Simulation summary

When the gas-phase reaction SiMe3(OEt) → SiHMe3 + MeCHO is calculated with PBE0-D3(BJ), the absolute wavenumber of the transition state's imaginary normal mode is 492 cm^-1, the d_TS(C-H), breaking bond is 1.398 angstrom, the d_TS(Si-O), breaking bond is 2.206 angstrom and the interatomic distance between silicon and hydrogen in the transition state, for the bond that forms is 1.622 angstrom.